Computed values

Q: What does r²SCAN+SOC give for tetragonal Cu<sub>2</sub>InSc<sub>3</sub> (No. 123)?
A: The density of states within about 0.4 eV of the Fermi energy is 0.732 states/eV per atom.